| Compound | Symmetry | Case | Theory | Remark | Result |
|---|---|---|---|---|---|
| Ti₂NbVSi₈ | C222, no. 21 | - | r2SCAN | - | mean atomic volume 13.7 A^3/atom |
| Mo4Te3 | R-3m | +1.6% biaxial strain in the (0001) plane | PBE | - | density of states within about 0.2 eV of the Fermi energy 0.732 states/eV per atom; strain-induced change in total energy 5.789 meV per atom; mean in-plane normal stress in the tension-positive convention 3.088 GPa |
| ErCd | Pm3̄m, no. 221 | - | PBEsol | - | magnetization M 1.19 μB per atom |
| Sn3PbS2Se2 | - | sheet, +4.5% biaxial strain in its plane | HSE06 | doubtful | ionization potential 4.98 eV |